DFT results

Task: estimate the MACE-MPA-0 (machine-learned potential) result for HfTi2SiO8 (C2/m, monoclinic) (biaxially strained by +2% in the (001) plane).
Answer: E(ε) − E(0) 8.868 meV/atom and average in-plane stress (tensile positive) 6.817 GPa

Q: What does PBEsol give for cubic diamond (carbon) (biaxially strained by +0.75% in the (111) plane)?
A: The E(ε) − E(0) is 2.181 meV/atom and the average in-plane stress (tensile positive) is 9.259 GPa.